formula & symmetry & functional & remark & result \\
\hline
I41/amd ZrSiO4(100) on Fm-3m PbS(110) & - & r2SCAN+rVV10 & - & work of interfacial separation 0.890 J m⁻²; d$_{min}$ (film–substrate) 2.30 Å; potential step due to the interface dipole 0.943 eV \\
film of tetragonal SnF$_{4}$(001) on double perovskite Ca$_{3}$WO$_{6}$(001) & - & r2SCAN+rVV10 & - & work of interfacial separation 0.570 J m⁻²; d$_{min}$ (film–substrate) 2.34 Å; potential step due to the interface dipole 2.04 eV \\
film of cubic NaF(100) on rhombohedral BaSiF$_{6}$(11-20), fit 2 & - & r2SCAN+rVV10 & - & work of interfacial separation 0.423 J m⁻²; d$_{min}$ (film–substrate) 2.22 Å; potential step due to the interface dipole -0.990 eV \\
cubic NaCl(100) deposited on tetragonal BaTiO$_{3}$(100), fit 2 & - & r2SCAN+rVV10 with HSE06 band edges & - & VBO (NaCl − BaTiO$_{3}$) -0.397 eV; CBO (NaCl − BaTiO$_{3}$) 3.00 eV \\
film of cubic KMgF$_{3}$(100) on tetragonal SrS$_{2}$(001) & - & r2SCAN+rVV10 & - & work of interfacial separation 0.344 J m⁻²; d$_{min}$ (film–substrate) 2.78 Å; potential step due to the interface dipole 0.386 eV \\
Ni$_{9}$AlGe$_{2}$ & P4/mmm & DFT (r2SCAN) & - & bulk modulus B 211 GPa \\
film of fcc Cu(111) on α-Li$_{2}$O(111) & - & r2SCAN+rVV10 & - & d$_{min}$ (film–substrate) 2.56 Å; potential step due to the interface dipole 1.89 eV \\
PtSe$_{2}$/MoTe$_{2}$ heterobilayer & - & r2SCAN+rVV10 with HSE06 band edges & this method failed a lab check: barrier for holes & VBO (MoTe$_{2}$ − PtSe$_{2}$) 0.644 eV \\